Calculated properties

formula  space group  method  result
Al5Ni2Ti  I4/mmm  HSE06  volume 13.6 Å³ per atom
CsMg2Be2As3  Pmmm  r2SCAN  mean electron effective mass 0.36 electron masses
IrFe3  P4/mmm  HSE06  net magnetic moment 2.47 μB per atom
Pt2NiAl3  P-4m2  EAM (force field)  volume 16.2 Å³ per atom